First-principles data

Calculations on the N_O defect in c-diindium trioxide (charge state +3, 2 unpaired electrons, off-center N) with GGA-PBEsol yield a d(N–O) for the nearest O atom among the neighbours of N and of its original site of 1.28 Å, a d(N–In) for the nearest In atom among the neighbours of N and of its original site of 2.27 Å, a 2nd shortest N–In distance, counting neighbors of N and of its unrelaxed position of 2.55 Å, an interatomic distance from N to its 3rd nearest In among the neighbours of N and of its original site of 2.59 Å and a distance r(N–In) to the 4th nearest In (counting atoms neighbouring N or its site before relaxation) of 3.26 Å.
Calculations on interstitial N in MgO (space group Fm-3m) (charge -1) with r²SCAN yield a d_NN(N–O) of 1.46 Å, a radial distance R of the 2 nearest Mg atoms from N of 1.90 Å and a N–Mg distance (3rd to 4th nearest Mg atoms) of 2.05 Å.